compound; symmetry; system; functional; result
rhombohedral BaPbLa2Ni2Ru2O12; #146; -; r²SCAN; "theoretical density 7.63 g/cm^3; cohesive energy 5.51 eV/atom"
tetragonal LaRhAl4Si2; #123; -; derived from the RPA on formation and cohesion (on r2SCAN's orbitals); −ΔH_f per unit mass (RPA) 1.202 kJ/g
cubic Sc3Ni20P6; #225; -; PBEsol+DMFT at 600 K with a fixed double counting; magnetic-ion contribution to the states at the poorer edge of the DMFT gap (0 if there is no gap or a wide band sets it) 0.00 %
cubic chromium selenide bromide (CrSeBr); #216; -; r2SCAN+rVV10; total magnetic moment per atom 0.00 μB per atom
Ti2WO7; P21; -; r2SCAN+rVV10; volume 10.9 A^3/atom
orthorhombic Rb2K2ZrPo4; #59; -; r²SCAN; E_form -1.04 eV/atom
tetragonal ScTaFe4Al2; #123; -; r²SCAN; "theoretical density 7.48 g/cm^3; E_compound − E_competing phases 143 meV/atom; cohesive energy 4.87 eV/atom; DOS at E_F 0.86 per eV per atom"
tetragonal TiVN2; #141; (100) surface; r²SCAN; surface energy γ 1.49 J m-2